Within HSE06, C on Al's site next to Ca on Al's site in alpha-Al2O3 (R-3c) (charge -1, spin 1/2, about C1 symmetry, nucleus: O with 1 C at 1.35 Å and 2 Al at 1.89 to 2.08 Å, 1.35 Å from the atom with the most spin) is found to have a local p-channel spin population (PAW-sphere projection) of 0.042 electrons. Within HSE06, a Pd-for-Ga substitution (Pd_Ga) in GaN (charge +1, spin 1, about C3v symmetry, nucleus: N with 4 Ga at 1.93 to 1.95 Å, 4.92 Å from the atom with the most spin, mean of 6 alike) is found to have a local p-channel spin population (PAW-sphere projection) of 0.015 electrons. C on O's site in beta-Ga2O3 (C2/m) (charge -1, spin 1/2, on the O site with 3 Ga at a mean 1.87 Å, about Cs symmetry, nucleus: O with 3 Ga at 1.87 to 1.94 Å, 3.06 Å from the atom with the most spin, mean of 2 alike) was studied in HSE06, where its local p-channel spin population (PAW-sphere projection) equals 0.009 electrons. Within HSE06, a Rh-for-Hf substitution (Rh_Hf) in m-HfO2 (charge -2, spin 1/2, about C1 symmetry, nucleus: O with 3 Hf at 2.10 to 2.21 Å and 1 Rh at 2.18 Å, 2.18 Å from the atom with the most spin) is found to have a local p-channel spin population (PAW-sphere projection) of 0.006 electrons. Ta on Zr's site in monoclinic ZrO2 (P21/c) (charge 0, spin 1/2, about C1 symmetry, nucleus: O with 1 Ta at 2.01 Å and 2 Zr at 2.10 to 2.16 Å, 2.01 Å from the atom with the most spin) was studied in HSE06, where its local p-channel spin population (PAW-sphere projection) equals -0.003 electrons. Within HSE06, a Mn-for-Al substitution (Mn_Al) in AlN (charge 0, spin 2, about C3v symmetry, nucleus: N with 3 Al at 1.86 to 1.89 Å and 1 Mn at 1.99 Å, 1.99 Å from the atom with the most spin, mean of 3 alike) is found to have a local p-channel spin population (PAW-sphere projection) of 0.022 electrons.